Simulation summary

YPt₃ on top of 6H-SiC(0001̄)
functional: r2SCAN with HSE06 band edges
remark: this method failed its lab check
electron barrier: 1.00 eV
hole barrier: 1.91 eV

P-62m TaN(10-11) on P-43m Cu3VSe4(110)
functional: r2SCAN+rVV10 with HSE06 band edges
remark: this method failed a lab check: a barrier's change between two metals on one substrate
electron barrier: 0.65 eV
hole barrier: 1.05 eV

CuS on top of Si(111)
functional: r2SCAN with HSE06 band edges
remark: this method failed its lab check
electron barrier: 0.31 eV
hole barrier: 0.81 eV

hexagonal Ti(101̄1)/cubic LaAlO₃(110) stack
functional: r2SCAN+rVV10 with HSE06 band edges
remark: this method failed a lab check: a barrier's change between two metals on one substrate
electron barrier: 0.49 eV
hole barrier: 4.38 eV

V₃Si on top of AlGaN₂(0001)
functional: r2SCAN with HSE06 band edges
remark: this method failed its lab check
electron barrier: 0.65 eV
hole barrier: 3.54 eV

YIn on top of AlGaN₂(0001̄)
functional: r2SCAN with HSE06 band edges
remark: this method failed its lab check
electron barrier: 1.47 eV
hole barrier: 2.72 eV

Mo₂C on top of AlGaAs₂(001)
functional: r2SCAN with HSE06 band edges
remark: this method failed a lab check: a barrier's change between two contacts on one III–V crystal; this method failed a lab check: a barrier's change between two nitrides or other such compounds on Si or Ge
electron barrier: 0.88 eV
hole barrier: 0.86 eV

amorphous Ga0.8Y0.2O1.5 on 4H-SiC
functional: r2SCAN with hybrid band edges
remark: a learned potential made the glass; this method failed a lab check: barrier for electrons
electron barrier: -0.615 eV